Calculated properties

When ZnAs2Te in R3m, No. 160 is calculated with PBEsol+D3, the harmonic mean of the directional hole effective masses is 0.226 m₀, the VRH shear modulus G is 22.96 GPa, the VRH-averaged elastic modulus E is 60.87 GPa, the elastic constant C11 is 87.92 GPa and the elastic constant C12 is 44.70 GPa. We ran MACE-MPA-0 (machine-learned potential) on RuCo2Ni in Cm, No. 8 (4 GPa) and found that its V/N is 11.6 Å³/atom. When Pb2CdSnTe4 in R3m, No. 160 (uniaxially strained by -0.5% along [0001]) is calculated with PET-OMat-S (machine-learned potential), the V/N is 33.1 Å³/atom. When ReWCr10 in P-1, No. 2 is calculated with PET-OMat-S (machine-learned potential), the V/N is 12.3 Å³/atom.